With SevenNet-0 (machine-learned potential), we obtain for orthorhombic ScNbO4 (Cmmm, no. 65) a frequency of the lowest Γ-point optical mode (negative values denote imaginary frequencies) of -89.08 cm^-1. Calculations on hexagonal Ba3P (P6_3/mcm, no. 193) with LDA yield a frequency of the lowest Γ-point optical mode (negative values denote imaginary frequencies) of 22.62 cm^-1. Calculations on monoclinic Ga2Al2As3Sb (Pm, no. 6) (constrained to the Ga2Al2P3Sb lattice) with r2SCAN yield a frequency of the lowest Γ-point optical mode (negative values denote imaginary frequencies) of 54.31 cm^-1. Calculations on hexagonal Be (P6_3/mmc, no. 194) (+1.6% (0001) biaxial strain) with PET-OMAD-S (machine-learned potential) yield a frequency of the lowest Γ-point optical mode (negative values denote imaginary frequencies) of 465.5 cm^-1. Calculations on tetragonal SrTiO3 (P4mm, no. 99) (+0.8% (001) biaxial strain) with MACE-MPA-0 (machine-learned potential) yield a frequency of the lowest Γ-point optical mode (negative values denote imaginary frequencies) of -134.2 cm^-1. With LDA, we obtain for VFeSb (F-43m) a frequency of the lowest Γ-point optical mode (negative values denote imaginary frequencies) of 223.6 cm^-1. Calculations on YSc2GaN4 (I-4m2) with PET-OMat-S+D3(BJ) (machine-learned potential) yield a frequency of the lowest Γ-point optical mode (negative values denote imaginary frequencies) of -138.8 cm^-1. Calculations on CuI (P4/nmm) with LDA yield a frequency of the lowest Γ-point optical mode (negative values denote imaginary frequencies) of 48.29 cm^-1.